First-principles data

An In atom (neighbours O at 2.02, 2.05, 2.10, 2.13 and 2.33 Å; nearest metal Ga at 3.04 Å; 5.16 Å from the defect) at an O vacancy (charge +1; the missing O was bonded to 1 In, 1 Ga and 2 Zn; nearest metals Zn at 1.8 Å, In at 2.0 Å, Zn at 2.3 Å, Ga at 2.5 Å and Zn at 3.2 Å) in amorphous mixed oxide of indium, gallium and zinc in the atomic proportions 1:1:2 was studied in r²SCAN (remark: not checked against measurements; a learned potential made the glass; it may ionize in a larger cell; this method's Ga and In couplings were 30 to 70% too small in two measured radicals; the isotropic part lacks core polarization; this form is never the stable one in HSE06), where its a_iso(¹¹⁵In) equals 106 MHz, its weakest principal hyperfine coupling to the indium-115 nucleus equals 104 MHz, its ¹¹⁵In hyperfine interaction along the principal axis of second-strongest coupling equals 104 MHz and its A_max(¹¹⁵In) (hyperfine principal value of largest magnitude) equals 110 MHz. The metal with the most spin at an O vacancy (charge +1) in amorphous mixed oxide of indium, gallium and zinc in the atomic proportions 3:2:1 was studied in LAK on r²SCAN geometries (remark: not checked against measurements; a learned potential made the glass; the isotropic part lacks core polarization; such forms are almost never the stable ones; most sites may ionize in a larger cell), where its isotropic ¹¹⁵In hyperfine coupling (mean over 8 sites where that is In) equals 2960 MHz, its A_iso(¹¹⁵In) (min. of 8 sites where that metal is In) equals 1633 MHz, its A_iso(¹¹⁵In) (max. of 8 sites where that metal is In) equals 4605 MHz, its scatter (1σ) of the isotropic ¹¹⁵In hyperfine coupling (over 8 sites where that is In) equals 978 MHz, its isotropic ¹¹⁵In hyperfine coupling (mean over the 5 sites where it's bonded to 4 O) equals 2809 MHz and its isotropic ¹¹⁵In hyperfine coupling (mean over the 3 sites where it's bonded to 5 O) equals 3211 MHz. An In atom (neighbours O at 2.07, 2.08, 2.11, 2.27 and 2.35 Å; nearest metal In at 2.94 Å; 2.29 Å from the defect) at an O vacancy (charge +1; the missing O was bonded to 4 In; nearest metals In at 2.0 Å, In at 2.3 Å, In at 2.4 Å, In at 2.8 Å and Zn at 3.7 Å) in amorphous In-Zn-O with In:Zn = 2:1 was studied in LAK on r²SCAN geometries (remark: not checked against measurements; a learned potential made the glass; the structure isn't a minimum in HSE06; it may ionize in a larger cell; the isotropic part lacks core polarization; this form is never the stable one in HSE06), where its a_iso(¹¹⁵In) equals 8.8 MHz, its weakest principal hyperfine coupling to the indium-115 nucleus equals 1.0 MHz, its ¹¹⁵In hyperfine interaction along the principal axis of second-strongest coupling equals 2.3 MHz and its A_max(¹¹⁵In) (hyperfine principal value of largest magnitude) equals 23.2 MHz. Within HSE06 on r²SCAN geometries, an In atom (neighbours O at 2.10, 2.15, 2.16, 2.26 and 2.50 Å; H at 2.10 Å; nearest metal Zn at 3.22 Å; 2.1 Å from the defect) at an O vacancy holding two H (charge +1; as two H on metals; the missing O was bonded to 4 In and 1 Zn; nearest metals Zn at 1.9 Å, In at 2.4 Å, In at 2.6 Å, In at 2.8 Å and In at 2.8 Å) in amorphous In-Zn oxide (In:Zn = 5:1) (remark: a learned potential made the glass; the structure isn't a minimum in HSE06; this method's Ga and In couplings were 30 to 70% too small in two measured radicals; the isotropic part lacks core polarization; this form is never the stable one in HSE06) is found to have an a_iso(¹¹⁵In) of -167 MHz, a weakest principal hyperfine coupling to the indium-115 nucleus of -133 MHz, a ¹¹⁵In hyperfine interaction along the principal axis of second-strongest coupling of -182 MHz and an A_max(¹¹⁵In) (hyperfine principal value of largest magnitude) of -188 MHz. An In atom (neighbours O at 2.08, 2.10, 2.15, 2.16 and 2.18 Å; nearest metal In at 3.04 Å; 2.23 Å from the defect) at an O vacancy (charge +1; the missing O was bonded to 2 In, 1 Ga and 1 Zn; nearest metals Zn at 2.1 Å, In at 2.2 Å, In at 2.3 Å, Ga at 2.5 Å and In at 3.3 Å) in amorphous mixed oxide of indium, gallium and zinc in the atomic proportions 1:2:1 was studied in r²SCAN (remark: not checked against measurements; a learned potential made the glass; this method's Ga and In couplings were 30 to 70% too small in two measured radicals; the isotropic part lacks core polarization; this form is never the stable one in HSE06), where its a_iso(¹¹⁵In) equals 277 MHz, its weakest principal hyperfine coupling to the indium-115 nucleus equals 266 MHz, its ¹¹⁵In hyperfine interaction along the principal axis of second-strongest coupling equals 268 MHz and its A_max(¹¹⁵In) (hyperfine principal value of largest magnitude) equals 298 MHz. Within r²SCAN, an In atom (neighbours O at 2.11, 2.15, 2.16, 2.18, 2.23 and 2.33 Å; nearest metal In at 3.07 Å; 3.88 Å from the defect) at an O vacancy (charge +1; the missing O was bonded to 2 In and 2 Zn; nearest metals In at 2.1 Å, Zn at 2.2 Å, In at 2.3 Å, Zn at 2.5 Å and Zn at 3.5 Å) in amorphous mixed oxide of indium, gallium and zinc in the atomic proportions 2:1:1 (remark: not checked against measurements; a learned potential made the glass; it may ionize in a larger cell; this method's Ga and In couplings were 30 to 70% too small in two measured radicals; the isotropic part lacks core polarization; this form is never the stable one in HSE06) is found to have an a_iso(¹¹⁵In) of 72.1 MHz, a weakest principal hyperfine coupling to the indium-115 nucleus of 71.8 MHz, a ¹¹⁵In hyperfine interaction along the principal axis of second-strongest coupling of 72.0 MHz and an A_max(¹¹⁵In) (hyperfine principal value of largest magnitude) of 72.5 MHz. An In atom (neighbours O at 2.11, 2.12, 2.15, 2.18 and 2.24 Å; nearest metal Ga at 3.00 Å; 2.11 Å from the defect) at an O vacancy (charge +1; the missing O was bonded to 3 In; nearest metals In at 2.0 Å, In at 2.1 Å, In at 2.3 Å, In at 3.3 Å and Ga at 3.6 Å) in amorphous In-Ga-Zn oxide (In:Ga:Zn = 3:1:1) was studied in r²SCAN (remark: not checked against measurements; a learned potential made the glass; it may ionize in a larger cell; this method's Ga and In couplings were 30 to 70% too small in two measured radicals; the isotropic part lacks core polarization; this form is never the stable one in HSE06), where its a_iso(¹¹⁵In) equals 1093 MHz, its weakest principal hyperfine coupling to the indium-115 nucleus equals 1059 MHz, its ¹¹⁵In hyperfine interaction along the principal axis of second-strongest coupling equals 1063 MHz and its A_max(¹¹⁵In) (hyperfine principal value of largest magnitude) equals 1157 MHz. An In atom (neighbours O at 2.11, 2.12, 2.17, 2.19 and 2.30 Å; nearest metal In at 3.17 Å; 7.27 Å from the defect) at an O vacancy holding one H (charge 0; as H on metal; the missing O was bonded to 2 In and 2 Zn; nearest metals In at 2.0 Å, Zn at 2.1 Å, In at 2.2 Å, Zn at 2.3 Å and Zn at 3.0 Å) in amorphous In-Zn-O with In:Zn = 1:1 was studied in LAK on r²SCAN geometries (remark: not checked against measurements; a learned potential made the glass; it may ionize in a larger cell; the isotropic part lacks core polarization; this form is never the stable one in HSE06), where its a_iso(¹¹⁵In) equals 101 MHz, its weakest principal hyperfine coupling to the indium-115 nucleus equals 98.0 MHz, its ¹¹⁵In hyperfine interaction along the principal axis of second-strongest coupling equals 98.0 MHz and its A_max(¹¹⁵In) (hyperfine principal value of largest magnitude) equals 107 MHz. Within r²SCAN, an In atom (neighbours O at 2.10, 2.17, 2.23, 2.25, 2.33 and 2.33 Å; nearest metal Zn at 3.27 Å; 5.01 Å from the defect) at an O vacancy (charge +1; the missing O was bonded to 2 Ga and 1 Zn; nearest metals Ga at 1.7 Å, Ga at 1.7 Å, Zn at 2.6 Å, Ga at 3.3 Å and Zn at 3.5 Å) in amorphous mixed oxide of indium, gallium and zinc in the atomic proportions 1:3:2 (remark: not checked against measurements; a learned potential made the glass; this method's Ga and In couplings were 30 to 70% too small in two measured radicals; the isotropic part lacks core polarization; this form is never the stable one in HSE06) is found to have an a_iso(¹¹⁵In) of 93.6 MHz, a weakest principal hyperfine coupling to the indium-115 nucleus of 91.1 MHz, a ¹¹⁵In hyperfine interaction along the principal axis of second-strongest coupling of 91.5 MHz and an A_max(¹¹⁵In) (hyperfine principal value of largest magnitude) of 98.3 MHz. Within LAK on r²SCAN geometries, an In atom (neighbours O at 2.07, 2.15, 2.19, 2.20, 2.32 and 2.45 Å; nearest metal Ga at 3.00 Å; 4.17 Å from the defect) at an O vacancy (charge +1; the missing O was bonded to 1 In and 3 Ga; nearest metals Ga at 2.1 Å, In at 2.1 Å, Ga at 2.2 Å, Ga at 2.4 Å and Ga at 3.2 Å) in amorphous In-Ga-O with In:Ga = 1:2 (remark: not checked against measurements; a learned potential made the glass; it may ionize in a larger cell; the isotropic part lacks core polarization; this form is never the stable one in HSE06) is found to have an a_iso(¹¹⁵In) of 74.0 MHz, a weakest principal hyperfine coupling to the indium-115 nucleus of 72.1 MHz, a ¹¹⁵In hyperfine interaction along the principal axis of second-strongest coupling of 72.4 MHz and an A_max(¹¹⁵In) (hyperfine principal value of largest magnitude) of 77.5 MHz. Within LAK on r²SCAN geometries, an In atom (neighbours O at 2.07, 2.11, 2.22, 2.22 and 2.29 Å; nearest metal Ga at 2.79 Å; 5.17 Å from the defect) at an O vacancy (charge +1; the missing O was bonded to 1 In, 1 Ga and 1 Zn; nearest metals Ga at 1.6 Å, Zn at 2.4 Å, In at 3.3 Å, Zn at 3.3 Å and Zn at 3.4 Å) in amorphous InGaZnO4 of low density (5.24 g/cm³) (remark: not checked against measurements; a learned potential made the glass; the isotropic part lacks core polarization; this form is never the stable one in HSE06) is found to have an a_iso(¹¹⁵In) of 57.8 MHz, a weakest principal hyperfine coupling to the indium-115 nucleus of 56.9 MHz, a ¹¹⁵In hyperfine interaction along the principal axis of second-strongest coupling of 56.9 MHz and an A_max(¹¹⁵In) (hyperfine principal value of largest magnitude) of 59.5 MHz. An In atom (neighbours O at 2.05, 2.11, 2.12, 2.19 and 2.28 Å; nearest metal In at 3.06 Å; 4.38 Å from the defect) at an O vacancy (charge +1; the missing O was bonded to 1 In and 2 Ga; nearest metals Ga at 1.8 Å, In at 1.9 Å, Ga at 2.9 Å, In at 3.0 Å and Zn at 3.3 Å) in amorphous mixed oxide of indium, gallium and zinc in the atomic proportions 4:2:3 was studied in HSE06 on r²SCAN geometries (remark: not checked against measurements; a learned potential made the glass; this method's Ga and In couplings were 30 to 70% too small in two measured radicals; the isotropic part lacks core polarization; this form is never the stable one in HSE06), where its a_iso(¹¹⁵In) equals 82.0 MHz, its weakest principal hyperfine coupling to the indium-115 nucleus equals 79.0 MHz, its ¹¹⁵In hyperfine interaction along the principal axis of second-strongest coupling equals 79.4 MHz and its A_max(¹¹⁵In) (hyperfine principal value of largest magnitude) equals 87.8 MHz. An In atom (neighbours O at 2.12, 2.12, 2.14, 2.18 and 2.53 Å; H at 2.23 Å; nearest metal In at 3.37 Å; 2.23 Å from the defect) at interstitial H (charge 0; as H on metal; nearest metals Zn at 1.7 Å, In at 2.2 Å, In at 2.8 Å, In at 3.0 Å and Ga at 3.2 Å) in amorphous In-Ga-Zn oxide (In:Ga:Zn = 10:1:1) was studied in HSE06 on r²SCAN geometries (remark: a learned potential made the glass; the structure isn't a minimum in HSE06; this method's Ga and In couplings were 30 to 70% too small in two measured radicals; the isotropic part lacks core polarization; this form is never the stable one in HSE06), where its a_iso(¹¹⁵In) equals -157 MHz, its weakest principal hyperfine coupling to the indium-115 nucleus equals -143 MHz, its ¹¹⁵In hyperfine interaction along the principal axis of second-strongest coupling equals -162 MHz and its A_max(¹¹⁵In) (hyperfine principal value of largest magnitude) equals -166 MHz. Within r²SCAN, an In atom (neighbours O at 2.06, 2.11, 2.14, 2.19, 2.23 and 2.49 Å; nearest metal Ga at 3.07 Å; 3.96 Å from the defect) at an O vacancy (charge +1; the missing O was bonded to 2 Ga; nearest metals Ga at 1.9 Å, Ga at 2.4 Å, Zn at 2.7 Å, Ga at 2.9 Å and Zn at 3.0 Å) in amorphous In-Ga-Zn oxide (In:Ga:Zn = 1:4:1) (remark: not checked against measurements; a learned potential made the glass; this method's Ga and In couplings were 30 to 70% too small in two measured radicals; the isotropic part lacks core polarization; this form is never the stable one in HSE06) is found to have an a_iso(¹¹⁵In) of 96.6 MHz, a weakest principal hyperfine coupling to the indium-115 nucleus of 95.3 MHz, a ¹¹⁵In hyperfine interaction along the principal axis of second-strongest coupling of 95.6 MHz and an A_max(¹¹⁵In) (hyperfine principal value of largest magnitude) of 98.9 MHz. An In atom (neighbours O at 2.08, 2.09, 2.13, 2.14, 2.33 and 2.64 Å; nearest metal Ga at 3.02 Å; 4.97 Å from the defect) at an O vacancy (charge +1; the missing O was bonded to 1 In and 2 Zn; nearest metals Zn at 1.6 Å, In at 2.0 Å, Zn at 2.5 Å, Zn at 3.3 Å and Zn at 3.4 Å) in amorphous mixed oxide of indium, gallium and zinc in the atomic proportions 2:1:3 was studied in HSE06 on r²SCAN geometries (remark: not checked against measurements; a learned potential made the glass; the structure isn't a minimum in HSE06; it may ionize in a larger cell; this method's Ga and In couplings were 30 to 70% too small in two measured radicals; the isotropic part lacks core polarization; this form is never the stable one in HSE06), where its a_iso(¹¹⁵In) equals 81.8 MHz, its weakest principal hyperfine coupling to the indium-115 nucleus equals 79.3 MHz, its ¹¹⁵In hyperfine interaction along the principal axis of second-strongest coupling equals 79.8 MHz and its A_max(¹¹⁵In) (hyperfine principal value of largest magnitude) equals 86.3 MHz. Within HSE06 on r²SCAN geometries, an In atom (neighbours O at 2.09, 2.16, 2.17 and 2.17 Å; nearest metal Zn at 2.99 Å; 1.67 Å from the defect) with the most spin in its sphere at an O vacancy (charge +1; the missing O was bonded to 2 In and 2 Zn; nearest metals In at 1.7 Å, Zn at 2.2 Å, Zn at 2.5 Å, In at 2.6 Å and Zn at 2.9 Å) in amorphous In-Zn-O with In:Zn = 1:2 (remark: not checked against measurements; a learned potential made the glass; it may ionize in a larger cell; this method's Ga and In couplings were 30 to 70% too small in two measured radicals; the isotropic part lacks core polarization; this form is never the stable one in HSE06) is found to have an a_iso(¹¹⁵In) of 2854 MHz, a weakest principal hyperfine coupling to the indium-115 nucleus of 2759 MHz, a ¹¹⁵In hyperfine interaction along the principal axis of second-strongest coupling of 2765 MHz and an A_max(¹¹⁵In) (hyperfine principal value of largest magnitude) of 3039 MHz. Within LAK on r²SCAN geometries, an In atom (neighbours O at 2.14, 2.17, 2.17, 2.21 and 2.26 Å; nearest metal Zn at 3.14 Å; 2.0 Å from the defect) with the most spin in its sphere at an O vacancy (charge +1; the missing O was bonded to 2 In and 2 Zn; nearest metals In at 2.0 Å, Zn at 2.4 Å, In at 2.5 Å, Zn at 2.7 Å and Zn at 2.8 Å) in amorphous In-Zn-O with In:Zn = 1:3 (remark: not checked against measurements; a learned potential made the glass; it may ionize in a larger cell; the isotropic part lacks core polarization; this form is never the stable one in HSE06) is found to have an a_iso(¹¹⁵In) of 1987 MHz, a weakest principal hyperfine coupling to the indium-115 nucleus of 1923 MHz, a ¹¹⁵In hyperfine interaction along the principal axis of second-strongest coupling of 1927 MHz and an A_max(¹¹⁵In) (hyperfine principal value of largest magnitude) of 2112 MHz. Within LAK on r²SCAN geometries, an In atom (neighbours O at 2.10, 2.12, 2.14, 2.24, 2.46 and 2.50 Å; nearest metal Zn at 3.05 Å; 4.4 Å from the defect) at an O vacancy (charge +1; the missing O was bonded to 1 In and 2 Zn; nearest metals Zn at 1.6 Å, Zn at 1.7 Å, Zn at 2.7 Å, In at 3.0 Å and In at 3.1 Å) in amorphous mixed oxide of indium, gallium and zinc in the atomic proportions 1:1:4 (remark: not checked against measurements; a learned potential made the glass; it may ionize in a larger cell; the isotropic part lacks core polarization; this form is never the stable one in HSE06) is found to have an a_iso(¹¹⁵In) of 28.5 MHz, a weakest principal hyperfine coupling to the indium-115 nucleus of 27.6 MHz, a ¹¹⁵In hyperfine interaction along the principal axis of second-strongest coupling of 28.2 MHz and an A_max(¹¹⁵In) (hyperfine principal value of largest magnitude) of 29.8 MHz. An In atom (neighbours O at 2.07, 2.10, 2.11, 2.21 and 2.41 Å; nearest metal Zn at 3.01 Å; 2.28 Å from the defect) at an O vacancy (charge +1; the missing O was bonded to 4 In; nearest metals In at 1.9 Å, In at 2.2 Å, In at 2.3 Å, In at 2.4 Å and Ga at 3.4 Å) in amorphous mixed oxide of indium, gallium and zinc in the atomic proportions 3:1:2 was studied in HSE06 on r²SCAN geometries (remark: not checked against measurements; a learned potential made the glass; it may ionize in a larger cell; this method's Ga and In couplings were 30 to 70% too small in two measured radicals; the isotropic part lacks core polarization), where its a_iso(¹¹⁵In) equals 122 MHz, its weakest principal hyperfine coupling to the indium-115 nucleus equals 116 MHz, its ¹¹⁵In hyperfine interaction along the principal axis of second-strongest coupling equals 117 MHz and its A_max(¹¹⁵In) (hyperfine principal value of largest magnitude) equals 134 MHz. Within HSE06 on r²SCAN geometries, an In atom (neighbours O at 2.05, 2.06, 2.07 and 2.10 Å; nearest metal Ga at 3.16 Å; 2.16 Å from the defect) at an O vacancy (charge +1; the missing O was bonded to 2 In and 2 Zn; nearest metals In at 2.0 Å, Zn at 2.1 Å, In at 2.2 Å, Zn at 2.6 Å and Ga at 3.6 Å) in amorphous In-Ga-Zn oxide (In:Ga:Zn = 5:1:6) (remark: not checked against measurements; a learned potential made the glass; this method's Ga and In couplings were 30 to 70% too small in two measured radicals; the isotropic part lacks core polarization; this form is never the stable one in HSE06) is found to have an a_iso(¹¹⁵In) of 266 MHz, a weakest principal hyperfine coupling to the indium-115 nucleus of 255 MHz, a ¹¹⁵In hyperfine interaction along the principal axis of second-strongest coupling of 256 MHz and an A_max(¹¹⁵In) (hyperfine principal value of largest magnitude) of 286 MHz. Within r²SCAN, an In atom (neighbours O at 2.01, 2.06, 2.08 and 2.09 Å; nearest metal Ga at 3.20 Å; 2.88 Å from the defect) at interstitial H (charge 0; as H on metal; nearest metals Zn at 1.7 Å, Ga at 2.0 Å, In at 2.9 Å, In at 3.0 Å and Ga at 3.2 Å) in amorphous mixed oxide of indium, gallium and zinc in the atomic proportions 2:1:2 (remark: a learned potential made the glass; the structure isn't a minimum in HSE06; this method's Ga and In couplings were 30 to 70% too small in two measured radicals; the isotropic part lacks core polarization; this form is never the stable one in HSE06) is found to have an a_iso(¹¹⁵In) of -25.9 MHz, a weakest principal hyperfine coupling to the indium-115 nucleus of -25.6 MHz, a ¹¹⁵In hyperfine interaction along the principal axis of second-strongest coupling of -25.7 MHz and an A_max(¹¹⁵In) (hyperfine principal value of largest magnitude) of -26.3 MHz. An In atom (neighbours O at 2.11, 2.13, 2.15, 2.18 and 2.19 Å; nearest metal In at 3.01 Å; 2.7 Å from the defect) at an O vacancy (charge +1; the missing O was bonded to 3 In; nearest metals In at 1.8 Å, In at 2.3 Å, In at 2.7 Å, In at 3.8 Å and In at 3.9 Å) in amorphous mixed oxide of indium, gallium and zinc in the atomic proportions 4:1:1 was studied in HSE06 on r²SCAN geometries (remark: not checked against measurements; a learned potential made the glass; it may ionize in a larger cell; this method's Ga and In couplings were 30 to 70% too small in two measured radicals; the isotropic part lacks core polarization; this form is never the stable one in HSE06), where its a_iso(¹¹⁵In) equals 190 MHz, its weakest principal hyperfine coupling to the indium-115 nucleus equals 183 MHz, its ¹¹⁵In hyperfine interaction along the principal axis of second-strongest coupling equals 183 MHz and its A_max(¹¹⁵In) (hyperfine principal value of largest magnitude) equals 205 MHz. Within LAK on r²SCAN geometries, an In atom (neighbours O at 2.00, 2.04, 2.23, 2.28, 2.45 and 2.47 Å; nearest metal Ga at 3.30 Å; 5.88 Å from the defect) at an O vacancy holding one H (charge 0; as H on metal; the missing O was bonded to 3 Ga; nearest metals Ga at 1.8 Å, Ga at 1.9 Å, Ga at 2.2 Å, Ga at 3.3 Å and In at 3.9 Å) in amorphous In-Ga-O with In:Ga = 1:5 (remark: not checked against measurements; a learned potential made the glass; the structure isn't a minimum in HSE06; the isotropic part lacks core polarization; this form is never the stable one in HSE06) is found to have an a_iso(¹¹⁵In) of 66.0 MHz, a weakest principal hyperfine coupling to the indium-115 nucleus of 64.7 MHz, a ¹¹⁵In hyperfine interaction along the principal axis of second-strongest coupling of 65.0 MHz and an A_max(¹¹⁵In) (hyperfine principal value of largest magnitude) of 68.1 MHz. Within r²SCAN, an In atom (neighbours O at 2.04, 2.06, 2.07 and 2.07 Å; nearest metal In at 3.42 Å; 2.53 Å from the defect) at an O vacancy (charge +1; the missing O was bonded to 2 In and 1 Ga; nearest metals Ga at 1.8 Å, In at 2.5 Å, In at 2.6 Å, Ga at 2.9 Å and In at 3.6 Å) in amorphous In-Ga-O with In:Ga = 3:1 (remark: not checked against measurements; a learned potential made the glass; it may ionize in a larger cell; this method's Ga and In couplings were 30 to 70% too small in two measured radicals; the isotropic part lacks core polarization; this form is never the stable one in HSE06) is found to have an a_iso(¹¹⁵In) of 107 MHz, a weakest principal hyperfine coupling to the indium-115 nucleus of 99.0 MHz, a ¹¹⁵In hyperfine interaction along the principal axis of second-strongest coupling of 101 MHz and an A_max(¹¹⁵In) (hyperfine principal value of largest magnitude) of 121 MHz. An In atom (neighbours O at 2.08, 2.08, 2.21 and 2.37 Å; nearest metal In at 3.06 Å; 2.01 Å from the defect) with the most spin in its sphere at an O vacancy (charge +1; the missing O was bonded to 4 In; nearest metals In at 2.0 Å, In at 2.3 Å, In at 2.4 Å, In at 2.8 Å and In at 4.0 Å) in In2O3 in the amorphous state was studied in HSE06 on r²SCAN geometries (remark: not checked against measurements; a learned potential made the glass; it may ionize in a larger cell; this method's Ga and In couplings were 30 to 70% too small in two measured radicals; the isotropic part lacks core polarization; this form is never the stable one in HSE06), where its a_iso(¹¹⁵In) equals 3590 MHz, its weakest principal hyperfine coupling to the indium-115 nucleus equals 3515 MHz, its ¹¹⁵In hyperfine interaction along the principal axis of second-strongest coupling equals 3521 MHz and its A_max(¹¹⁵In) (hyperfine principal value of largest magnitude) equals 3734 MHz. Within HSE06 on r²SCAN geometries, an In atom (neighbours O at 2.09, 2.10, 2.12, 2.21 and 2.31 Å; nearest metal Ga at 3.13 Å; 2.37 Å from the defect) at an O vacancy (charge +1; the missing O was bonded to 2 In and 2 Ga; nearest metals In at 2.0 Å, In at 2.4 Å, Ga at 2.4 Å, Ga at 2.7 Å and Zn at 3.1 Å) in amorphous mixed oxide of indium, gallium and zinc in the atomic proportions 2:3:1 (remark: not checked against measurements; a learned potential made the glass; it may ionize in a larger cell; this method's Ga and In couplings were 30 to 70% too small in two measured radicals; the isotropic part lacks core polarization; this form is never the stable one in HSE06) is found to have an a_iso(¹¹⁵In) of 428 MHz, a weakest principal hyperfine coupling to the indium-115 nucleus of 413 MHz, a ¹¹⁵In hyperfine interaction along the principal axis of second-strongest coupling of 415 MHz and an A_max(¹¹⁵In) (hyperfine principal value of largest magnitude) of 456 MHz.